Computed values

## gas-phase reaction SiCl(CH₃)₃ + N₂H₄ → SiCl(CH₃)₂(NHNH₂) + CH₄
transition-state theory with Eckart tunneling on CCSD(T)//ωB97X-D3(BJ) results
remark: the same calculation in ωB97M-V missed its lab check on rates
log10(k_∞/cm³ molecule⁻¹ s⁻¹) at 100 °C: -45.6
log10(k_∞/cm³ molecule⁻¹ s⁻¹) at 200 °C: -39.2
log10(k_∞/cm³ molecule⁻¹ s⁻¹) at 300 °C: -34.9
log10(k_∞/cm³ molecule⁻¹ s⁻¹) at 400 °C: -31.8

## MoCl₅ + BH₃ → MoHCl₄ + BH₂Cl (gas-phase ligand exchange)
transition-state theory with Eckart tunneling on PW6B95-D3(BJ)//ωB97X-D3(BJ) results
remark: not checked against measurements; in ωB97M-V at 300 °C it's limited by collisions, so only an upper bound; overstated, as the saddle lies below the reactants
log10(k_∞/cm³ molecule⁻¹ s⁻¹) at 100 °C: -9.2
log10(k_∞/cm³ molecule⁻¹ s⁻¹) at 200 °C: -9.2
log10(k_∞/cm³ molecule⁻¹ s⁻¹) at 300 °C: -9.5
log10(k_∞/cm³ molecule⁻¹ s⁻¹) at 400 °C: -9.8

## homogeneous gas reaction of MoOF₄ with CO yielding MoF₄ and CO₂ by transfer of an oxygen atom
transition-state theory with Eckart tunneling on r²SCAN-D4//ωB97X-D3(BJ) results
remark: the same calculation in ωB97M-V missed its lab check on rates; spin-contaminated; part of the path wasn't followed, so the barrier may be higher; needs a change of spin, so may be far slower
singlet-channel log₁₀[k_∞(100 °C)/(cm³ molecule⁻¹ s⁻¹)]: -34.4
singlet-channel log₁₀[k_∞(200 °C)/(cm³ molecule⁻¹ s⁻¹)]: -29.8
singlet-channel log₁₀[k_∞(300 °C)/(cm³ molecule⁻¹ s⁻¹)]: -26.8
singlet-channel log₁₀[k_∞(400 °C)/(cm³ molecule⁻¹ s⁻¹)]: -24.6

## homogeneous gas-phase silylation step WF₆ + SiH₂Cl₂ → W(SiHCl₂)F₅ + HF
transition-state theory with Eckart tunneling on r²SCAN-D4//ωB97X-D3(BJ) results
remark: not checked against measurements
log10(k_∞/cm³ molecule⁻¹ s⁻¹) at 100 °C: -42.5
log10(k_∞/cm³ molecule⁻¹ s⁻¹) at 200 °C: -36.5
log10(k_∞/cm³ molecule⁻¹ s⁻¹) at 300 °C: -32.6
log10(k_∞/cm³ molecule⁻¹ s⁻¹) at 400 °C: -29.8

## gas-phase reaction HfCp2Cl2 + cyclo[NHSiH2NHSiH2] → Hf(NHSiH2NHSiH2(cyclo[CHCHCHCHCH]))CpCl2, second reactant: a molecular model of a silazane ring of two Si; surface modeled: silicon nitride
transition-state theory with Eckart tunneling on PBE0-D3(BJ)//ωB97X-D3(BJ) results
remark: not checked against measurements; a structure keeps a stray imaginary mode
log10(k_∞/cm³ molecule⁻¹ s⁻¹) at 100 °C: -28.3
log10(k_∞/cm³ molecule⁻¹ s⁻¹) at 200 °C: -25.7
log10(k_∞/cm³ molecule⁻¹ s⁻¹) at 300 °C: -24.0
log10(k_∞/cm³ molecule⁻¹ s⁻¹) at 400 °C: -22.8

## gas-phase reaction Ru(chd)(CO)2 + B(OH)(OSiH3)2 → RuH(OB(OSiH3)2)(chd)(CO)2, second reactant: a molecular model of boron's hydroxyl; surface modeled: silica; chd: 1,3-cyclohexadiene
transition-state theory with Eckart tunneling on PW6B95-D3(BJ)//ωB97X-D3(BJ) results
remark: not checked against measurements
log10(k_∞/cm³ molecule⁻¹ s⁻¹) at 100 °C: -27.8
log10(k_∞/cm³ molecule⁻¹ s⁻¹) at 200 °C: -25.5
log10(k_∞/cm³ molecule⁻¹ s⁻¹) at 300 °C: -23.9
log10(k_∞/cm³ molecule⁻¹ s⁻¹) at 400 °C: -22.7

## gas-phase addition of H₂O to WO₂Cl₂ to form WO(OH)₂Cl₂
transition-state theory with Eckart tunneling on PW6B95-D3(BJ)//ωB97X-D3(BJ) results
remark: not checked against measurements; may be far slower at low pressure
log10(k_∞/cm³ molecule⁻¹ s⁻¹) at 100 °C: -20.2
log10(k_∞/cm³ molecule⁻¹ s⁻¹) at 200 °C: -19.0
log10(k_∞/cm³ molecule⁻¹ s⁻¹) at 300 °C: -18.1
log10(k_∞/cm³ molecule⁻¹ s⁻¹) at 400 °C: -17.4

## the gas-phase ligand exchange GeH4 + SiH3N(CH3)2 → GeH3N(CH3)2 + SiH4
transition-state theory with Eckart tunneling on ωB97M-V//ωB97X-D3(BJ) results
remark: not checked against measurements
log10(k_∞/cm³ molecule⁻¹ s⁻¹) at 100 °C: -34.4
log10(k_∞/cm³ molecule⁻¹ s⁻¹) at 200 °C: -30.0
log10(k_∞/cm³ molecule⁻¹ s⁻¹) at 300 °C: -27.2
log10(k_∞/cm³ molecule⁻¹ s⁻¹) at 400 °C: -25.1

## SiH₃CH₃ + OH → SiH₃CH₂ + H₂O (abstraction, gas phase)
transition-state theory with Eckart tunneling on PBE0-D3(BJ)//ωB97X-D3(BJ) results
log10(k_∞/cm³ molecule⁻¹ s⁻¹) at 100 °C: -10.6
log10(k_∞/cm³ molecule⁻¹ s⁻¹) at 200 °C: -10.8
log10(k_∞/cm³ molecule⁻¹ s⁻¹) at 300 °C: -10.9
log10(k_∞/cm³ molecule⁻¹ s⁻¹) at 400 °C: -10.9

## formation of In(CH₂)(CH₃)₂ and HCl from In(CH₃)₃ and a free Cl atom via gas-phase abstraction
transition-state theory with Eckart tunneling on PBE0-D3(BJ)//ωB97X-D3(BJ) results
remark: overstated, as the saddle lies below the reactants; the pair may be trapped as a complex
log10(k_∞/cm³ molecule⁻¹ s⁻¹) at 100 °C: -9.4
log10(k_∞/cm³ molecule⁻¹ s⁻¹) at 200 °C: -9.4
log10(k_∞/cm³ molecule⁻¹ s⁻¹) at 300 °C: -9.4
log10(k_∞/cm³ molecule⁻¹ s⁻¹) at 400 °C: -9.5

## the gas-phase reaction MoOF4 + SiCl(OSiH3)3 → MoOClF3 + SiF(OSiH3)3, second reactant: a molecular model of a chloride; surface modeled: silica
transition-state theory with Eckart tunneling on PBE0-D3(BJ)//ωB97X-D3(BJ) results
remark: not checked against measurements
log10(k_∞/cm³ molecule⁻¹ s⁻¹) at 100 °C: -25.9
log10(k_∞/cm³ molecule⁻¹ s⁻¹) at 200 °C: -23.9
log10(k_∞/cm³ molecule⁻¹ s⁻¹) at 300 °C: -22.5
log10(k_∞/cm³ molecule⁻¹ s⁻¹) at 400 °C: -21.5

## the gas-phase ligand exchange Ti(CH3)Cl3 + Si2H6 → TiHCl3 + CH3SiH2SiH3
transition-state theory with Eckart tunneling on PW6B95-D3(BJ)//ωB97X-D3(BJ) results
remark: not checked against measurements
log10(k_∞/cm³ molecule⁻¹ s⁻¹) at 100 °C: -29.7
log10(k_∞/cm³ molecule⁻¹ s⁻¹) at 200 °C: -26.6
log10(k_∞/cm³ molecule⁻¹ s⁻¹) at 300 °C: -24.7
log10(k_∞/cm³ molecule⁻¹ s⁻¹) at 400 °C: -23.2

## gas-phase reaction SiH₂Cl₂ + H₂O₂ → SiHCl₂OOH + H₂
transition-state theory with Eckart tunneling on PBE0-D3(BJ)//ωB97X-D3(BJ) results
remark: the same calculation in ωB97M-V missed its lab check on rates
log10(k_∞/cm³ molecule⁻¹ s⁻¹) at 100 °C: -30.8
log10(k_∞/cm³ molecule⁻¹ s⁻¹) at 200 °C: -27.4
log10(k_∞/cm³ molecule⁻¹ s⁻¹) at 300 °C: -25.1
log10(k_∞/cm³ molecule⁻¹ s⁻¹) at 400 °C: -23.5

## the gas-phase ligand exchange TiBr4 + Al(CH3)3 → Ti(CH3)Br3 + Al(CH3)2Br
transition-state theory with Eckart tunneling on r²SCAN-D4//ωB97X-D3(BJ) results
remark: not checked against measurements; overstated, as the saddle lies below the reactants
log10(k_∞/cm³ molecule⁻¹ s⁻¹) at 100 °C: -15.7
log10(k_∞/cm³ molecule⁻¹ s⁻¹) at 200 °C: -15.5
log10(k_∞/cm³ molecule⁻¹ s⁻¹) at 300 °C: -15.3
log10(k_∞/cm³ molecule⁻¹ s⁻¹) at 400 °C: -15.1

## the gas-phase addition MoO2Cl2 + SiH4 → MoH(O)(SiH3O)Cl2
transition-state theory with Eckart tunneling on r²SCAN-D4//ωB97X-D3(BJ) results
remark: not checked against measurements; may be far slower at low pressure
log10(k_∞/cm³ molecule⁻¹ s⁻¹) at 100 °C: -24.8
log10(k_∞/cm³ molecule⁻¹ s⁻¹) at 200 °C: -22.4
log10(k_∞/cm³ molecule⁻¹ s⁻¹) at 300 °C: -20.7
log10(k_∞/cm³ molecule⁻¹ s⁻¹) at 400 °C: -19.6

## the gas-phase protolysis Ru(CH3)Cp(CO)2 + N2H4 → Ru(NH2NH)Cp(CO)2 + CH4
transition-state theory with Eckart tunneling on PBE0-D3(BJ)//ωB97X-D3(BJ) results
remark: the same calculation in ωB97M-V missed its lab check on rates
log10(k_∞/cm³ molecule⁻¹ s⁻¹) at 100 °C: -36.8
log10(k_∞/cm³ molecule⁻¹ s⁻¹) at 200 °C: -32.3
log10(k_∞/cm³ molecule⁻¹ s⁻¹) at 300 °C: -29.2
log10(k_∞/cm³ molecule⁻¹ s⁻¹) at 400 °C: -27.0

## the gas-phase abstraction Ni(dmap)2 + OH → Ni(CH3N(CH3)CH2CH(CH2)O)(dmap) + H2O, dmap: 1-dimethylamino-2-propoxide
transition-state theory with Eckart tunneling on PW6B95-D3(BJ)//ωB97X-D3(BJ) results
remark: not checked against measurements; overstated, as the saddle lies below the reactants
log10(k_∞/cm³ molecule⁻¹ s⁻¹) at 100 °C: -10.3
log10(k_∞/cm³ molecule⁻¹ s⁻¹) at 200 °C: -10.9
log10(k_∞/cm³ molecule⁻¹ s⁻¹) at 300 °C: -11.3
log10(k_∞/cm³ molecule⁻¹ s⁻¹) at 400 °C: -11.5

## gas-phase reaction Si(CH3)2(N(CH3)2)2 + cyclo[NHSiH2NHSiH2] → Si(CH3)2(N(CH3)2)(NHSiH2NHSiH2N(CH3)2), second reactant: a molecular model of a silazane ring of two Si; surface modeled: silicon nitride
transition-state theory with Eckart tunneling on r²SCAN-D4//ωB97X-D3(BJ) results
remark: not checked against measurements; a structure keeps a stray imaginary mode
log10(k_∞/cm³ molecule⁻¹ s⁻¹) at 100 °C: -23.8
log10(k_∞/cm³ molecule⁻¹ s⁻¹) at 200 °C: -22.4
log10(k_∞/cm³ molecule⁻¹ s⁻¹) at 300 °C: -21.4
log10(k_∞/cm³ molecule⁻¹ s⁻¹) at 400 °C: -20.7

## gas-phase abstraction Ru(CH2CHCHCH2)(PhEt) + CH3 → Ru(cyclo[C(CH2CH2)CHCHCHCHCH])(CH2CHCHCH2) + CH4, PhEt: ethylbenzene
transition-state theory with Eckart tunneling on PW6B95-D3(BJ)//ωB97X-D3(BJ) results
remark: not checked against measurements
log10(k_∞/cm³ molecule⁻¹ s⁻¹) at 100 °C: -19.1
log10(k_∞/cm³ molecule⁻¹ s⁻¹) at 200 °C: -18.2
log10(k_∞/cm³ molecule⁻¹ s⁻¹) at 300 °C: -17.4
log10(k_∞/cm³ molecule⁻¹ s⁻¹) at 400 °C: -16.8

## exchange reaction Ir(acac)(CO)₂ (g) + SiH₂Cl₂ (g) → IrCl(CO)₂ (g) + SiH₂ClOC(CH₃)(CHC(CH₃)(O)) (g), acac: acetylacetonate
transition-state theory with Eckart tunneling on ωB97M-V//ωB97X-D3(BJ) results
remark: not checked against measurements
log10(k_∞/cm³ molecule⁻¹ s⁻¹) at 100 °C: -26.9
log10(k_∞/cm³ molecule⁻¹ s⁻¹) at 200 °C: -24.4
log10(k_∞/cm³ molecule⁻¹ s⁻¹) at 300 °C: -22.8
log10(k_∞/cm³ molecule⁻¹ s⁻¹) at 400 °C: -21.6

## the gas-phase oxidative addition Mo(CO)5 + H2O → MoH(OH)(CO)5
transition-state theory with Eckart tunneling on ωB97M-V//ωB97X-D3(BJ) results
remark: this method missed its lab check on rates; may be far slower at low pressure
log10(k_∞/cm³ molecule⁻¹ s⁻¹) at 100 °C: -27.1
log10(k_∞/cm³ molecule⁻¹ s⁻¹) at 200 °C: -24.1
log10(k_∞/cm³ molecule⁻¹ s⁻¹) at 300 °C: -22.1
log10(k_∞/cm³ molecule⁻¹ s⁻¹) at 400 °C: -20.6

## gas-phase reaction SiCl(CH₃)₃ + N₂H₄ → Si(CH₃)₃(NHNH₂) + HCl
transition-state theory with Eckart tunneling on PBE0-D3(BJ)//ωB97X-D3(BJ) results
remark: the same calculation in ωB97M-V missed its lab check on rates
log10(k_∞/cm³ molecule⁻¹ s⁻¹) at 100 °C: -24.6
log10(k_∞/cm³ molecule⁻¹ s⁻¹) at 200 °C: -22.5
log10(k_∞/cm³ molecule⁻¹ s⁻¹) at 300 °C: -21.1
log10(k_∞/cm³ molecule⁻¹ s⁻¹) at 400 °C: -20.1

## the gas-phase ligand exchange Ru(acac)2(CO)2 + SiH2Cl2 → Ru(acac)Cl(CO)2 + SiH2ClOC(CH3)(CHC(CH3)(O)), acac: acetylacetonate
transition-state theory with Eckart tunneling on ωB97M-V//ωB97X-D3(BJ) (ωB97X-V for some structures) results
remark: not checked against measurements
log10(k_∞/cm³ molecule⁻¹ s⁻¹) at 100 °C: -26.6
log10(k_∞/cm³ molecule⁻¹ s⁻¹) at 200 °C: -24.2
log10(k_∞/cm³ molecule⁻¹ s⁻¹) at 300 °C: -22.7
log10(k_∞/cm³ molecule⁻¹ s⁻¹) at 400 °C: -21.6

## gas-phase reaction AlH(CH₃)₂ + CH₃OH → AlH(CH₃O)(CH₃) + CH₄
transition-state theory with Eckart tunneling on CCSD(T)//ωB97X-D3(BJ) results
remark: the same calculation in ωB97M-V missed its lab check on rates; overstated, as the saddle lies below the reactants
log10(k_∞/cm³ molecule⁻¹ s⁻¹) at 100 °C: -12.4
log10(k_∞/cm³ molecule⁻¹ s⁻¹) at 200 °C: -12.7
log10(k_∞/cm³ molecule⁻¹ s⁻¹) at 300 °C: -12.9
log10(k_∞/cm³ molecule⁻¹ s⁻¹) at 400 °C: -13.1